Calculated properties

Q: What does r²SCAN+D3(BJ) give for BiSbTe3 in C2/m (C2/m order with 56% unlike pairs) (remark: doubtful: it includes the strain energy of another functional's geometry)?
A: The formation energy per atom is -0.19 eV atom⁻¹.

Q: What does SevenNet-0 (machine-learned potential) give for NaSbOSe in R3m?
A: The formation energy per atom is -0.83 eV atom⁻¹.

Task: estimate the r²SCAN result for Sr2SnZrO6 in Fm-3m.
Answer: formation energy per atom -3.02 eV atom⁻¹

Q: What does PET-OMat-S (machine-learned potential) give for PtPd2NiSi4 in Pm?
A: The formation energy per atom is -0.53 eV atom⁻¹.

Task: estimate the PET-OMat-S+D3(BJ) (machine-learned potential) result for ordered BiSbSe1.5Te1.5 in Cm.
Answer: formation energy per atom -0.18 eV atom⁻¹

In the lab, TiRh (phase not stated) shows a formation enthalpy of -0.741 eV/atom (calorimetry at 1400 K, high-temperature mixing calorimetry).
Task: estimate the revPBE result for B2 TiRh in Pm-3m.
Answer: formation energy per atom -0.72 eV atom⁻¹

Q: What does GGA-PBEsol give for Mo3Ag in Pm-3n (remark: doubtful: it includes the strain energy of another functional's geometry)?
A: The formation energy per atom is 0.36 eV atom⁻¹.

Q: What does revPBE give for Au2Ta2P3Cl3 in Amm2 (remark: doubtful: it includes the strain energy of another functional's geometry)?
A: The formation energy per atom is -0.31 eV atom⁻¹.

Task: estimate the GGA-PBEsol result for In4GaAlP6 in Cm.
Answer: formation energy per atom -0.28 eV atom⁻¹

Task: estimate the PW91 result for a sheet of WMoS4 (remark: doubtful: it includes the strain energy of another functional's geometry).
Answer: formation energy per atom -0.88 eV atom⁻¹

Q: What does r²SCAN+D3(BJ) give for Mg2PrCu9 in P63/mmc (remark: doubtful: it includes the strain energy of another functional's geometry)?
A: The formation energy per atom is -0.08 eV atom⁻¹.

Q: What does SevenNet-0 (machine-learned potential) give for NiPtGeSi in Pmn21?
A: The formation energy per atom is -0.51 eV atom⁻¹.